DFT results

Task: estimate the DFT-r2SCAN result for Ge4 Ir1 La2 Ni3 (P-4m2) (remark: metallic, and in good metals electrons carry most of the heat).
Answer: bulk over shear modulus 2.09, longitudinal sound speed 4.85 km/s, transverse sound speed 2.62 km/s, mean sound speed 2.93 km/s, Debye temperature 336 K and minimum lattice thermal conductivity 0.84 W/(m K)

Q: What does r2SCAN+rVV10 give for Cs2 Sb1 Sn1 (Pmc2₁)?
A: The mean Bader basin volume (Cs) is 39.9 Å³, the mean Bader basin volume (Sn) is 40.4 Å³ and the mean Bader basin volume (Sb) is 49.4 Å³.

Task: estimate the DFT-r2SCAN result for La2 Ru2 Zn1 (Immm).
Answer: nearest neighbours (Ru–Zn) 2.61 Å and nearest neighbours (La–Ru) 2.92 Å

Q: What does r2SCAN shifted to the HSE06 gap give for K1 N7 P4 (Pnma)?
A: The onset of direct absorption at 1 per μm is 5.67 eV, the theoretical onset above band gap is 0.30 eV, the onset of direct absorption at 10 per μm is 6.40 eV, the direct absorption at 589 nm is 0.00 per μm and the efficiency of an ideal solar cell 0.5 μm thick by direct absorption is 0.0 %.

Task: estimate the r2SCAN+rVV10 result for C₇H₂BrF₄NO (P-1).
Answer: elastic constant (C45) -0.8 GPa, elastic constant (C46) -0.2 GPa and elastic constant (C56) 2.6 GPa

Task: estimate the DFT-r2SCAN result for Ge1 Mg1 Pd4 Zn2 (P4/mmm).
Answer: shear modulus 29.9 GPa, Young's modulus 83.8 GPa, Poisson ratio 0.40, density 9.31 g/cm³, hydrostatic bulk modulus 140 GPa and universal anisotropy index 8.2

Q: What does DFT-r2SCAN give for NaCl-type CeN?
A: The interband ε2 (3 eV) is 6.3 and the interband ε2 (5 eV) is 5.3.

Task: estimate the DFT-r2SCAN result for Ta2WMn (Fm-3m).
Answer: plasma frequency 5.47 eV, rms Fermi velocity 6.00 ×10⁵ m/s, resistivity times mean free path 11.4 ×10⁻¹⁶ Ω m² and spin polarisation of current -56 %

Q: What does DFT-r2SCAN give for O1 Sc4 Zr1 (C2/c)?
A: The bulk modulus is 84 GPa.

Task: estimate the DFT-r2SCAN result for Pd2Au13 (P-1).
Answer: volume 17 Å³ per atom

Task: estimate the DFT-r2SCAN result for BaPt2GaSi (P4/nmm).
Answer: wavelength (dip in reflectance) 410 nm and reflectance (dip in reflectance) 31 %

Q: What does DFT-r2SCAN give for Sc2Zn3Ga4 (Cmce)?
A: The unscreened plasma energy of free electrons is 4.02 eV, the least unscreened plasma energy over polarisations is 3.52 eV, the lowest plasmon is 14.13 eV, the plasmonic quality −ε1/ε2 at 633 nm is 0.21, the sunlight absorbed by an opaque piece is 36 % and the daylight through a 10 nm film is 18 %.